Within r²SCAN+rVV10, P-3m1 ZrSe2(0001) on I-42d CuGaSe2(101) is found to have a work of separation of 0.228 J/m², a shortest distance across of 2.43 Å and an interface dipole of 0.169 eV.
Within r²SCAN+rVV10, ZrN(100) deposited on NaF(100) (remark: this method failed a lab check: work of separation) is found to have a work of separation of 1.37 J/m².
Within r²SCAN+rVV10, ScSe(100) deposited on α-W(100), fit 3 is found to have a work of separation of 2.69 J/m², a shortest distance across of 2.56 Å and a contact potential of -1.57 eV.
a film of PtF4(010) on BeO(0001)A was studied in r²SCAN+rVV10 with HSE06 band edges, where its valence offset (film less substrate) equals 2.08 eV and its conduction offset (film less substrate) equals -4.21 eV.
Within r²SCAN+rVV10 with HSE06 band edges, P42/mnm GeO2(110) on P-3m1 Tm2O2S(0001), fit 2 (remark: 4f levels left out) is found to have a valence offset (film less substrate) of -3.79 eV and a conduction offset (film less substrate) of -4.17 eV.
TiS2(0001) deposited on SnF4(001) was studied in r²SCAN+rVV10, where its work of separation equals 0.179 J/m², its shortest distance across equals 3.02 Å and its interface dipole equals -0.776 eV.
a film of SrTa2O6(100) on HfSe3(001) was studied in r²SCAN+rVV10 with HSE06 band edges, where its valence offset (film less substrate) equals -1.75 eV and its conduction offset (film less substrate) equals 2.23 eV.
a La2BiO2(101)/RbLaO2(10-14) Schottky contact was studied in r²SCAN+rVV10 with HSE06 band edges (remark: this method failed a lab check: a barrier's change between two metals on one substrate), where its electron barrier equals 1.98 eV and its hole barrier equals 2.76 eV.